Relaxed structures from a DFT study of interstitial H near the interface of HfO2/SiO2 on Si(110)

They can include metastable forms and reference structures, such as a clean host or a free molecule. Learned potentials proposed many of the starting structures, and made any amorphous part.

A periodic cell (H5Hf34O130Si122, net moment 1 μB), relaxed in r2SCAN:
291
Lattice="10.8885 0 0 0 11.549 0 -0.6497 0.8591 35.8661" pbc="T T T"
Si 2.414 5.845 0.147
Si 8.029 5.987 0.242
Si 6.72 7.962 0.233
Si 2.556 9.858 0.235
Si 6.769 3.949 0.308
Si 1.194 7.902 0.299
Si 7.916 10.021 0.31
Si 2.595 2.125 0.428
Si 1.238 0.218 0.538
Si 6.51 0.362 0.493
Si 8.11 2.038 0.488
Si 1.118 3.933 0.508
Si 3.942 5.952 2.055
Si 5.372 4.061 2.238
Si 9.346 5.969 2.241
Si 5.32 7.898 2.16
Si 3.904 9.794 2.202
Si 9.34 9.839 2.241
Si 3.95 2.173 2.324
Si 10.737 7.903 2.26
Si 5.197 0.198 2.371
Si 10.772 0.16 2.428
Si 9.444 2.09 2.391
Si 10.705 4.046 2.418
Si 2.609 5.974 4.086
Si 6.63 7.883 4.142
Si 6.654 0.175 4.215
Si 2.558 2.15 4.208
Si 7.998 2.111 4.237
Si 6.673 4.066 4.197
Si 8.025 5.987 4.184
Si 1.217 7.881 4.176
Si 2.584 9.789 4.173
Si 8.009 9.796 4.186
Si 1.261 0.178 4.279
Si 1.221 4.079 4.278
Si 5.291 0.188 6.119
Si 10.739 0.185 6.141
Si 3.946 2.129 6.095
Si 5.297 4.059 6.104
Si 3.922 5.972 6.075
Si 9.393 5.991 6.106
Si -0.11 7.884 6.115
Si 5.289 7.884 6.078
Si 3.944 9.805 6.107
Si 9.394 9.789 6.107
Si 9.385 2.122 6.158
Si 10.743 4.059 6.203
Si 2.577 2.124 7.993
Si 6.686 4.074 8.005
Si 8.023 6 8.005
Si 6.613 7.882 8.015
Si 8.015 9.777 8.024
Si 1.233 11.734 8.025
Si 6.685 11.715 8.008
Si 8.011 2.125 8.082
Si 1.218 4.046 8.14
Si 2.585 5.958 8.055
Si 1.231 7.895 8.055
Si 2.59 9.813 8.051
Si 4.17 2.113 9.681
Si 5.379 4.071 9.94
Si 9.402 5.997 9.906
Si 5.236 7.872 9.945
Si 5.349 11.681 9.913
Si 10.687 11.735 9.858
Si 9.393 2.125 10.008
Si 3.901 5.913 10.033
Si -0.141 7.915 9.968
Si 3.902 9.819 10.024
Si 9.345 9.812 9.97
Si -0.173 4.071 10.067
H 3.15 2.236 10.993
Si 6.835 4.012 11.805
Si 8.069 5.994 11.807
Si 6.678 7.871 11.781
Si 1.035 11.684 11.79
Si 6.661 11.772 11.844
Si 1.228 7.866 11.886
Si 8.012 9.816 11.937
Si 8.1 2.057 11.983
Si 2.519 5.927 12.004
Si 2.507 9.847 11.974
Si 2.056 2.165 12.227
Si 0.895 4.14 12.197
Si 5.331 4.088 13.521
Si 5.12 0.435 13.581
Si 3.773 2.33 13.706
Si 5.352 7.997 13.682
Si -0.198 11.684 13.746
Si 4.045 5.996 13.817
Si -0.098 7.796 13.798
Si 4.077 9.922 13.752
Si 9.203 6.049 13.853
Si 9.439 9.679 13.864
Si 9.188 1.91 14.137
Si 10.344 4.045 14.203
O 1.185 11.783 14.701
H 5.87 0.709 14.811
H 8.18 6.335 14.897
O 6.305 8.33 14.978
O 5.661 3.965 15.184
O 0.819 7.833 15.198
O 3.348 2.751 15.273
O 3.518 5.463 15.323
O 8.712 9.302 15.304
O 8.197 1.483 15.414
O 3.834 9.731 15.382
O 0.23 4.249 15.675
Si 4.166 4.046 15.898
Si 7.228 9.222 15.951
O 6.811 10.788 16.115
Si 1.208 11.519 16.284
O 0.375 10.146 16.489
Si 7.581 0.581 16.638
Si 0.901 8.616 16.602
Si 3.424 9.915 16.912
O 0.48 1.175 17.01
O 2.659 11.347 16.962
Si -0.139 4.516 17.217
O 2.405 8.674 17.2
O 9.396 5.404 17.367
O 7.148 8.488 17.37
O 6.501 1.413 17.541
O 4.148 3.981 17.49
O 8.763 11.649 17.643
O -0.052 7.968 17.704
O 1.063 5.255 18.019
O 10.402 3.183 18.058
O 4.516 9.927 18.109
Si 0.47 1.944 18.409
Si 8.629 5.765 18.722
O 7.038 5.888 18.656
O 1.934 2.331 19.006
Si 6.501 1.807 19.123
O 8.967 7.339 19.185
Hf 6.839 7.942 19.206
O 7.297 3.173 19.348
Si 10.472 7.996 19.258
Hf 3.649 3.73 19.373
Hf 9.118 11.138 19.499
O -0.109 1.018 19.645
Si 1.246 5.545 19.628
O 4.76 7.908 19.676
Si 4.218 9.487 19.664
O 4.995 2.06 19.771
O 2.831 5.59 19.867
O 7.716 9.63 19.889
O 7.257 0.621 19.982
O 0.572 6.978 20.026
O 10.381 9.447 19.97
O 8.993 4.991 20.099
O 2.724 9.808 20.135
O 0.577 4.359 20.494
O 5.015 4.781 20.532
Hf 6.993 4.555 20.739
O 5.231 10.127 20.748
O 6.696 6.724 21.026
Hf 1.609 1.475 21.078
O 2.99 2.964 21.157
Hf 4.481 6.645 21.431
O 9.034 11.299 21.538
Hf 6.912 10.772 21.614
O 3.173 12.036 21.794
Hf 10.093 4.666 21.936
Hf 4.588 2.109 21.992
O 3.082 7.973 22.029
O 0.719 11.208 21.996
O 6.392 3.058 22.066
O 9.541 7.449 22.096
Hf 2.482 10.005 22.148
Hf 9.99 9.438 22.236
O 8.071 5.028 22.543
O 7.792 9.216 22.604
O 5.653 12.011 22.633
O 9.446 2.878 22.69
O 1.013 2.169 22.833
O 3.391 5.582 22.809
Hf 7.731 7.131 22.823
O 0.515 5.554 23.005
O 0.94 8.788 22.953
O 5.6 7.408 23.112
Hf 10.138 0.884 23.233
Hf 1.777 6.987 23.464
O 3.755 2.895 23.736
Hf 7.58 2.916 23.753
O 3.781 10.028 23.763
O 8.23 0.978 23.891
O 9.791 10.495 23.897
O 5.978 4.691 24.449
Hf 4.011 4.836 24.542
Hf 4.873 8.5 24.628
O 6.286 10.131 24.631
Hf 4.97 11.683 24.584
Hf 1.905 2.299 24.748
O 6.049 1.883 24.796
O 8.335 6.739 24.76
O 3.326 7.134 24.845
O 0.185 1.151 25.014
O 3.128 0.772 25.262
O 2.074 4.282 25.276
O 0.681 6.818 25.367
Hf 8.276 10.546 25.408
O 7.96 3.527 25.651
Hf 7.15 5.454 26.018
O 5.864 7.091 26.003
O 9.719 9.23 26.008
Hf 9.795 7.35 26.128
O 8.868 12.038 26.487
O 4.51 9.247 26.608
O 5.273 11.814 26.642
Hf 6.448 2.349 26.741
O 3.889 5.421 26.651
Hf 1.743 5.683 26.809
O 1.597 2.051 26.888
Hf -0.109 12.071 27.05
O 7.373 9.828 27.07
O 4.399 2.572 27.176
O 8.575 6.149 27.337
Hf 3.256 0.799 27.415
O 6.231 4.282 27.405
O 1.74 10.843 27.378
Hf 4.46 7.345 27.465
O 0.137 4.667 27.565
O 2.447 7.553 27.61
Hf 5.735 10.209 27.928
O -0.121 7.414 27.989
Hf 1.121 9.046 28.261
Hf 4.393 4.183 28.414
O 6.807 1.657 28.527
O -0.432 1.755 28.49
O 2.453 4.563 28.478
O -0.51 10.451 28.457
Hf 1.036 3.044 28.703
O 5.363 8.503 28.944
Hf 9.771 5.674 28.978
O 4.899 6.061 29.03
O 4.3 11.443 29.02
O 2.638 1.84 29.263
O 8.024 11.294 29.64
O 8.254 4.623 29.731
Si 9.489 10.629 29.81
Si 7.307 1.163 29.968
O 0.193 4.342 30.129
O 1.737 8.98 30.073
O 4.699 3.296 30.296
O 9.176 9.154 30.288
Hf 4.11 1.146 30.594
O 8.348 2.19 30.627
O 9.753 6.738 30.65
Hf 5.357 7.212 30.639
O 6.035 0.913 30.926
O -0.486 11.456 30.851
Si 8.177 3.74 31.074
O 7.225 7.513 31.054
Si 8.784 7.895 31.195
O 3.994 8.401 31.371
Si 2.398 8.479 31.482
O 0.429 2.296 31.606
Si 0.058 3.883 31.695
Si 5.197 4.039 31.701
O 4.824 5.584 31.71
O 6.793 3.896 31.886
O 1.81 7.018 31.866
Si -0.224 0.879 32.098
O 9.398 4.072 32.113
O 3.288 11.752 32.104
O 1.116 4.639 32.652
O 9.015 8.359 32.729
O 1.988 9.483 32.67
O 4.424 3.07 32.779
O 9.283 1.104 32.901
Si 1.302 6.185 33.146
Si 2.276 11.007 33.123
O 0.854 11.765 33.086
O -0.164 6.627 33.63
Si 9.599 7.686 34.055
Si 4.356 3.034 34.411
O 2.29 6.404 34.436
Si 8.972 1.144 34.477
O 2.756 10.94 34.682
O 8.436 6.885 34.845
O 8.148 2.484 34.889
O 2.808 3.045 34.877
O 5.116 4.388 34.911
H 5.159 8.796 34.913
O 8.197 11.318 34.873
O 5.04 1.67 34.971
O -0.616 8.834 34.978
O -0.497 1.258 35.204
H -0.483 4.622 35.24

A periodic cell (H5Hf34O130Si122, net moment 1 μB), relaxed in r2SCAN:
291
Lattice="10.8885 0 0 0 11.549 0 -0.6497 0.8591 35.8661" pbc="T T T"
Si 2.413 5.83 0.161
Si 2.557 9.842 0.243
Si 6.771 3.934 0.334
Si 8.033 5.97 0.265
Si 1.193 7.887 0.311
Si 6.722 7.944 0.25
Si 7.915 10.007 0.322
Si 6.508 0.348 0.506
Si 8.111 2.022 0.506
Si 2.596 2.11 0.455
Si 1.119 3.917 0.526
Si 1.239 0.202 0.55
Si 3.941 5.932 2.073
Si 5.32 7.877 2.177
Si 3.901 9.771 2.215
Si 5.369 4.039 2.263
Si 9.349 5.948 2.264
Si 10.738 7.884 2.276
Si 9.341 9.82 2.254
Si 10.774 0.141 2.441
Si 5.195 0.176 2.387
Si 9.446 2.07 2.408
Si 3.945 2.15 2.363
Si 10.71 4.025 2.44
Si 2.608 5.951 4.107
Si 6.657 0.152 4.229
Si 6.673 4.041 4.221
Si 8.027 5.961 4.207
Si 1.209 7.855 4.198
Si 6.631 7.858 4.158
Si 2.581 9.762 4.19
Si 8.01 9.772 4.199
Si 1.259 0.154 4.293
Si 2.558 2.125 4.258
Si 7.999 2.088 4.252
Si 1.222 4.055 4.305
Si 5.298 0.163 6.136
Si 3.95 2.1 6.149
Si 5.297 4.031 6.131
Si 3.922 5.945 6.096
Si 9.38 5.95 6.142
Si 5.29 7.857 6.093
Si 10.767 7.851 6.141
Si 3.948 9.781 6.121
Si 9.39 9.764 6.124
Si 10.737 0.158 6.152
Si 9.385 2.098 6.173
Si 10.749 4.029 6.232
Si 7.998 5.955 8.043
Si 6.614 7.854 8.03
Si 8.01 9.756 8.04
Si 1.242 11.714 8.022
Si 6.69 11.698 8.027
Si 2.613 2.086 8.084
Si 8.014 2.105 8.097
Si 6.646 4.023 8.061
Si 2.588 5.929 8.076
Si 1.243 7.873 8.065
Si 2.599 9.792 8.063
Si 1.229 4.009 8.176
Si 10.692 11.723 9.848
Si 9.412 5.995 9.918
Si 5.368 11.649 9.947
Si 4.015 2.008 9.989
Si 9.404 2.12 10.016
Si 5.322 3.979 10.013
Si 5.246 7.833 9.96
Si -0.13 7.91 9.97
Si 3.929 9.785 10.028
Si 9.357 9.804 9.972
Si -0.169 4.075 10.104
Si 3.905 5.875 10.054
H 2.246 3.221 10.577
Si 1.117 11.761 11.725
Si 2.351 2.219 11.781
Si 6.868 4.02 11.814
Si 8.094 6.001 11.818
Si 6.702 7.875 11.787
Si 1.237 7.884 11.888
Si 8.051 9.813 11.949
Si 6.691 11.754 11.87
Si 8.117 2.053 11.99
Si 2.518 5.939 12.015
Si 2.522 9.866 11.962
Si 0.927 4.112 12.239
Si 3.826 2.414 13.539
Si 5.382 4.147 13.532
Si 5.117 0.476 13.574
Si 5.375 8.038 13.679
Si 4.086 9.955 13.748
Si -0.12 11.757 13.698
Si 4.057 6.044 13.814
Si -0.075 7.808 13.808
Si 9.238 6.053 13.856
Si 9.504 9.721 13.852
Si 9.211 1.924 14.134
Si 10.369 4.043 14.226
O 1.249 11.891 14.669
H 5.797 0.78 14.841
H 8.216 6.332 14.906
O 6.353 8.355 14.961
O 3.251 2.83 15.067
O 5.612 3.964 15.204
O 0.851 7.817 15.204
O 3.501 5.511 15.307
O 8.746 9.393 15.291
O 8.218 1.484 15.404
O 3.849 9.745 15.379
O 0.249 4.247 15.698
Si 4.078 4.049 15.834
Si 7.262 9.262 15.934
O 6.801 10.815 16.1
Si 1.248 11.567 16.242
O 0.43 10.177 16.38
Si 7.586 0.596 16.628
Si 0.927 8.647 16.581
Si 3.443 9.95 16.909
O 2.688 11.389 16.945
O 0.481 1.178 17.006
Si -0.134 4.523 17.231
O 2.419 8.714 17.208
O 4.006 3.91 17.422
O 9.404 5.416 17.367
O 7.187 8.525 17.355
O 6.511 1.435 17.531
O 8.759 11.652 17.639
O -0.053 8.048 17.691
O 1.064 5.274 18.024
O 10.4 3.19 18.069
O 4.529 9.961 18.111
Si 0.461 1.942 18.406
O 7.044 5.909 18.637
Si 8.634 5.784 18.718
O 1.921 2.325 19.012
Si 6.501 1.821 19.114
O 8.977 7.357 19.173
Hf 6.842 7.958 19.182
Si 10.477 8.028 19.245
O 7.301 3.183 19.344
Hf 3.637 3.73 19.349
Hf 9.105 11.152 19.5
O -0.122 1.02 19.642
Si 1.251 5.573 19.628
O 4.764 7.927 19.66
Si 4.219 9.505 19.661
O 4.991 2.077 19.751
O 2.838 5.606 19.86
O 7.703 9.64 19.893
O 7.245 0.63 19.978
O 0.585 7.015 20.006
O 10.372 9.469 19.976
O 8.989 5.01 20.097
O 2.721 9.821 20.125
O 0.576 4.394 20.497
O 5.017 4.792 20.493
Hf 6.99 4.567 20.73
O 5.218 10.138 20.762
O 6.693 6.737 21.013
Hf 1.603 1.48 21.074
O 2.985 2.977 21.139
Hf 4.476 6.651 21.41
O 9.026 11.311 21.54
Hf 6.905 10.78 21.619
O 3.17 12.048 21.787
Hf 10.087 4.686 21.936
Hf 4.58 2.124 21.983
O 3.078 7.979 22.015
O 0.717 11.217 21.993
O 6.382 3.076 22.06
O 9.538 7.455 22.092
Hf 2.481 10.013 22.139
Hf 9.986 9.447 22.234
O 8.063 5.04 22.538
O 7.792 9.225 22.607
O 5.649 12.029 22.63
O 9.441 2.894 22.687
O 1.009 2.18 22.828
O 3.395 5.589 22.797
Hf 7.724 7.14 22.816
O 0.939 8.797 22.948
O 0.513 5.565 23.008
O 5.596 7.417 23.103
Hf 10.131 0.896 23.231
Hf 1.778 6.997 23.458
O 3.75 2.903 23.726
Hf 7.573 2.929 23.749
O 3.777 10.035 23.757
O 8.225 0.991 23.888
O 9.79 10.507 23.895
O 5.974 4.696 24.447
Hf 4.008 4.847 24.535
Hf 4.872 8.508 24.621
O 6.281 10.141 24.622
Hf 4.964 11.695 24.578
Hf 1.9 2.307 24.744
O 6.044 1.892 24.797
O 8.331 6.746 24.755
O 3.326 7.137 24.836
O 0.18 1.162 25.012
O 3.123 0.781 25.257
O 2.073 4.289 25.271
O 0.681 6.825 25.366
Hf 8.272 10.551 25.404
O 7.957 3.534 25.647
Hf 7.147 5.461 26.015
O 5.86 7.097 25.998
O 9.713 9.233 26.003
Hf 9.793 7.353 26.124
O 8.866 12.041 26.484
O 3.887 5.425 26.648
O 4.505 9.249 26.603
O 5.265 11.818 26.638
Hf 6.446 2.355 26.741
Hf 1.741 5.686 26.806
O 1.594 2.057 26.886
Hf -0.112 12.075 27.048
O 7.366 9.835 27.065
O 4.398 2.575 27.182
O 8.573 6.152 27.335
Hf 3.251 0.804 27.412
O 6.228 4.287 27.404
O 1.735 10.847 27.376
Hf 4.457 7.348 27.461
O 0.135 4.673 27.565
O 2.444 7.556 27.607
Hf 5.728 10.213 27.922
O -0.126 7.42 27.988
Hf 1.117 9.048 28.262
Hf 4.391 4.187 28.418
O 6.809 1.656 28.523
O -0.435 1.758 28.488
O 2.452 4.565 28.476
O -0.512 10.453 28.462
Hf 1.033 3.048 28.702
O 5.358 8.508 28.941
Hf 9.767 5.678 28.978
O 4.896 6.065 29.029
O 4.294 11.445 29.017
O 2.632 1.841 29.264
O 8.027 11.297 29.646
O 8.251 4.627 29.732
Si 9.492 10.633 29.819
Si 7.306 1.165 29.967
O 0.189 4.344 30.129
O 1.73 8.974 30.074
O 4.689 3.298 30.304
O 9.18 9.162 30.31
Hf 4.105 1.146 30.594
O 8.344 2.193 30.63
O 9.75 6.742 30.65
Hf 5.354 7.215 30.638
O 6.03 0.916 30.92
O -0.48 11.461 30.856
Si 8.173 3.744 31.076
O 7.222 7.519 31.05
Si 8.782 7.895 31.203
O 3.989 8.402 31.37
Si 2.393 8.479 31.485
O 0.424 2.299 31.611
Si 0.054 3.886 31.697
Si 5.191 4.041 31.709
O 4.821 5.588 31.711
O 6.788 3.899 31.887
O 1.806 7.02 31.88
Si -0.224 0.881 32.106
O 9.394 4.077 32.114
O 3.29 11.754 32.11
O 1.116 4.637 32.654
O 9.005 8.34 32.745
O 1.984 9.488 32.669
O 4.423 3.079 32.796
O 9.283 1.099 32.913
Si 2.277 11.009 33.128
O 0.858 11.772 33.093
Si 1.302 6.18 33.156
O -0.167 6.615 33.642
Si 9.594 7.67 34.07
Si 4.361 3.031 34.428
O 2.288 6.392 34.448
Si 8.971 1.132 34.489
O 2.755 10.931 34.688
O 8.149 2.472 34.906
O 2.817 3.038 34.909
O 5.123 4.382 34.931
O 8.438 6.867 34.866
H 5.162 8.772 34.93
O 8.194 11.306 34.883
O 5.047 1.664 34.981
O -0.618 8.82 34.991
O -0.498 1.239 35.217
H -0.483 4.603 35.259

A periodic cell (H5Hf34O130Si122, net moment 1 μB), relaxed in r2SCAN:
291
Lattice="10.8885 0 0 0 11.549 0 -0.6497 0.8591 35.8661" pbc="T T T"
Si 2.393 5.856 0.15
Si 8.013 5.998 0.247
Si 6.705 7.974 0.234
Si 2.537 9.868 0.225
Si 6.749 3.962 0.32
Si 1.173 7.913 0.301
Si 7.898 10.035 0.321
Si 2.576 2.137 0.445
Si 1.22 0.23 0.535
Si 6.491 0.375 0.505
Si 8.092 2.051 0.493
Si 1.098 3.944 0.512
Si 3.918 5.965 2.06
Si 5.345 4.071 2.248
Si 9.328 5.978 2.247
Si 5.298 7.909 2.157
Si 3.882 9.804 2.186
Si 10.716 7.914 2.264
Si 9.321 9.852 2.253
Si 5.174 0.209 2.382
Si 10.754 0.173 2.426
Si 9.427 2.102 2.393
Si 3.924 2.183 2.351
Si 10.689 4.057 2.422
Si 2.586 5.988 4.096
Si 6.611 7.893 4.136
Si 2.558 9.798 4.147
Si 6.633 0.19 4.225
Si 7.976 2.125 4.235
Si 2.539 2.162 4.247
Si 6.649 4.075 4.205
Si 7.999 5.995 4.185
Si 1.182 7.892 4.189
Si 7.985 9.81 4.196
Si 1.239 0.19 4.279
Si 1.2 4.091 4.286
Si 5.278 0.205 6.135
Si 10.708 0.203 6.134
Si 3.929 2.142 6.14
Si 5.287 4.067 6.125
Si 3.91 5.981 6.079
Si 9.348 5.99 6.119
Si 5.277 7.894 6.074
Si 10.726 7.893 6.129
Si 3.936 9.818 6.056
Si 9.351 9.815 6.132
Si 9.356 2.136 6.156
Si 10.715 4.072 6.201
Si 1.213 0.203 8
Si 7.992 5.997 8.038
Si 1.213 7.901 8.038
Si 6.606 7.899 8.011
Si 2.551 9.823 7.951
Si 6.629 0.209 8.063
Si 2.568 2.137 8.06
Si 8.005 2.131 8.098
Si 1.198 4.055 8.129
Si 6.646 4.058 8.055
Si 2.572 5.966 8.053
Si 7.978 9.815 8.064
Si 9.412 6.019 9.916
Si 5.227 7.903 9.923
Si 3.865 9.833 9.893
Si -0.174 11.723 9.868
Si 3.897 2.147 10.007
Si 9.407 2.118 10.017
Si 5.317 4.037 10.001
Si 3.918 5.936 10.014
Si -0.119 7.937 9.976
Si 9.348 9.824 9.99
Si 5.255 11.747 9.975
Si -0.172 4.082 10.068
Si 2.377 2.196 11.836
Si 6.858 4.033 11.814
Si 8.075 6.027 11.809
Si 6.663 7.905 11.771
Si 1.155 11.754 11.75
Si 1.291 7.874 11.883
Si 6.634 11.764 11.89
Si 8.093 2.053 11.979
Si 2.569 5.937 11.985
Si 8.028 9.83 11.965
Si 2.581 9.87 11.97
Si 1.027 4.086 12.121
H 4.179 10.112 12.056
Si 5.373 4.088 13.542
Si 3.819 2.344 13.602
Si 5.129 0.439 13.672
Si 5.366 8.012 13.696
Si -0.113 11.729 13.703
Si 4.081 6 13.812
Si 9.306 6.028 13.802
Si -0.022 7.804 13.806
Si 9.516 9.694 13.864
Si 4.089 9.925 13.917
Si 9.224 1.909 14.107
Si 10.445 4.006 14.15
O 1.244 0.352 14.677
H 5.844 0.831 14.894
H 8.335 6.251 14.91
O 6.458 8.304 14.893
O 3.261 2.79 15.127
O 5.621 3.942 15.216
O 0.892 7.814 15.211
O 3.499 5.477 15.3
O 8.804 9.335 15.32
O 8.262 1.493 15.411
O 4.153 9.69 15.576
O 0.252 4.236 15.659
Si 4.091 4.029 15.851
Si 7.294 9.229 15.916
O 6.872 10.795 16.061
Si 1.276 11.555 16.244
O 0.463 10.165 16.381
Si 7.618 0.585 16.62
Si 0.967 8.642 16.593
O 2.733 11.378 16.908
O 0.508 1.148 17.027
Si 3.508 9.954 17.001
Si -0.135 4.506 17.197
O 2.454 8.727 17.233
O 9.401 5.396 17.348
O 7.149 8.511 17.344
O 4.029 3.918 17.441
O 6.528 1.403 17.529
O 8.779 11.645 17.648
O -0.021 8.039 17.694
O 10.405 3.171 18.036
O 1.056 5.258 18.004
O 4.543 10.02 18.242
Si 0.461 1.931 18.414
O 7.042 5.891 18.634
Si 8.634 5.77 18.701
O 1.921 2.316 19.022
Si 6.5 1.797 19.113
O 8.973 7.35 19.142
Hf 6.832 7.944 19.176
Si 10.476 8.013 19.241
O 7.303 3.159 19.347
Hf 3.638 3.724 19.358
Hf 9.095 11.137 19.51
Si 1.241 5.551 19.611
O -0.131 1.019 19.654
O 4.758 7.915 19.682
O 4.991 2.063 19.752
Si 4.215 9.49 19.752
O 2.826 5.588 19.851
O 7.674 9.626 19.907
O 7.23 0.604 19.988
O 0.57 6.987 20.003
O 10.358 9.452 19.977
O 8.991 5.004 20.085
O 2.703 9.804 20.171
O 0.569 4.368 20.482
O 5.016 4.789 20.503
Hf 6.994 4.557 20.722
O 5.19 10.079 20.895
O 6.7 6.729 21.013
Hf 1.604 1.474 21.081
O 2.986 2.97 21.148
Hf 4.489 6.645 21.434
O 9.028 11.297 21.547
Hf 6.906 10.767 21.654
O 3.169 12.045 21.808
Hf 10.091 4.671 21.926
Hf 4.583 2.122 21.989
O 3.09 7.973 22.044
O 0.715 11.211 22.006
O 6.384 3.073 22.061
O 9.545 7.447 22.086
Hf 9.992 9.438 22.243
Hf 2.479 10.011 22.177
O 8.069 5.03 22.529
O 7.811 9.215 22.631
O 5.652 12.036 22.642
O 9.438 2.883 22.686
O 1.007 2.179 22.831
O 3.397 5.577 22.804
Hf 7.735 7.127 22.814
O 0.516 5.552 22.999
O 0.939 8.786 22.964
O 5.608 7.404 23.113
Hf 10.133 0.89 23.232
Hf 1.78 6.982 23.464
O 3.752 2.9 23.734
Hf 7.573 2.92 23.75
O 3.77 10.033 23.791
O 8.219 0.977 23.881
O 9.801 10.505 23.904
O 5.979 4.69 24.448
Hf 4.013 4.841 24.543
Hf 4.876 8.501 24.626
O 6.281 10.141 24.613
Hf 4.959 11.694 24.584
Hf 1.898 2.311 24.746
O 6.046 1.89 24.803
O 8.338 6.728 24.753
O 3.331 7.127 24.843
O 0.176 1.167 25.014
O 3.118 0.783 25.261
O 2.074 4.291 25.275
O 0.684 6.819 25.365
Hf 8.271 10.549 25.399
O 7.961 3.528 25.648
Hf 7.15 5.454 26.015
O 5.865 7.092 26.002
O 9.703 9.222 26.002
Hf 9.793 7.344 26.123
O 8.862 12.041 26.482
O 4.512 9.245 26.605
O 5.26 11.814 26.64
Hf 6.449 2.353 26.744
O 3.889 5.423 26.655
Hf 1.744 5.689 26.811
O 1.59 2.061 26.888
Hf -0.117 12.08 27.047
O 7.363 9.839 27.062
O 4.397 2.575 27.18
O 8.572 6.151 27.337
Hf 3.247 0.806 27.413
O 6.231 4.283 27.407
O 1.731 10.849 27.374
Hf 4.46 7.348 27.464
O 0.135 4.675 27.565
O 2.447 7.559 27.609
Hf 5.729 10.215 27.927
O -0.123 7.417 27.986
Hf 1.115 9.051 28.257
Hf 4.391 4.186 28.416
O 6.795 1.649 28.528
O -0.441 1.763 28.488
O 2.451 4.567 28.48
O 10.371 10.457 28.455
Hf 1.03 3.051 28.701
O 5.358 8.509 28.944
Hf 9.765 5.678 28.979
O 4.899 6.064 29.031
O 4.289 11.445 29.018
O 2.628 1.843 29.262
O 8.013 11.293 29.645
O 8.247 4.628 29.73
Si 9.481 10.632 29.808
Si 7.296 1.163 29.971
O 0.185 4.345 30.131
O 1.725 8.982 30.07
O 4.686 3.299 30.302
O 9.172 9.155 30.285
Hf 4.098 1.148 30.591
O 8.336 2.194 30.625
Hf 5.349 7.217 30.64
O 9.746 6.741 30.652
O 6.023 0.915 30.929
O -0.499 11.462 30.851
Si 8.165 3.744 31.073
O 7.217 7.517 31.052
Si 8.776 7.898 31.194
O 3.981 8.404 31.369
Si 2.386 8.482 31.479
O 0.414 2.3 31.614
Si 0.045 3.888 31.698
Si 5.184 4.044 31.706
O 4.813 5.59 31.712
O 6.781 3.9 31.884
O 1.795 7.023 31.869
Si -0.243 0.884 32.101
O 9.385 4.077 32.113
O 3.268 11.761 32.099
O 1.101 4.646 32.657
O 9.002 8.364 32.729
O 1.974 9.489 32.665
O 4.41 3.084 32.79
O 9.262 1.107 32.904
Si 1.287 6.192 33.149
Si 2.258 11.013 33.117
O 0.833 11.766 33.089
O -0.18 6.635 33.635
Si 9.581 7.692 34.058
Si 4.341 3.049 34.421
O 2.273 6.413 34.441
Si 8.954 1.158 34.48
O 2.741 10.947 34.675
O 8.418 6.892 34.848
O 8.126 2.496 34.891
O 2.797 3.061 34.899
O 5.102 4.403 34.919
H 5.149 8.81 34.911
O 8.183 11.332 34.887
O 5.024 1.683 34.981
O 10.251 8.842 34.981
O -0.513 1.282 35.201
H -0.502 4.628 35.243
